Calculated properties

DFT-PBEsol predicts that a periodic anatase TiO2/GeO2 (001) heterostructure (5:1 cation layers per repeat, no external stress) (remark: not checked against measurements) has an energy relative to 0.833 anatase TiO2 + 0.167 rutile GeO2 of 55.8 meV per formula unit.